[r2SCAN+rVV10 with HSE06 band edges] monoclinic ordered Ca3BiAs0.5P0.5 (P21/c, monoclinic), Ca-site Co (Co_Ca), 4e Wyckoff site, (x, y, z) = (0.14, 0.04, 0.25): unpaired-electron count n_unp at a net charge of +2 = 1, unpaired-electron count n_unp at a net charge of 0 = 3, unpaired-electron count n_unp at a net charge of -1 = 2
[r2SCAN with HSE06 band edges] KY3F10 (Fm-3m), O on F's site, site 32f at 0.39 0.39 0.39: unpaired-electron count n_unp at a net charge of +3 = 0.00, unpaired-electron count n_unp at a net charge of +2 = 1, unpaired-electron count n_unp at a net charge of 0 = 1, unpaired-electron count n_unp at a net charge of -1 = 0.00